Calculated properties

formula; system; theory; shortest bond from the adsorbed As to the surface's P [Å]; shortest bond from the adsorbed As to the surface's In [Å]
bare InP (110) surface; reaction As4(g) → As4* (adsorption of a growth species), A_cell = 1.47 nm²; r2SCAN+rVV10; 2.72; 2.99